## tetragonal BiSn2Pt9 (P4/mmm), neutral point defect Va_Pt (site 1 of 4), 24 atoms per supercell, pure elements as reference
r2SCAN+SOC results
remark: doubtful: it includes the strain energy of another functional's geometry
formation energy: 0.10 eV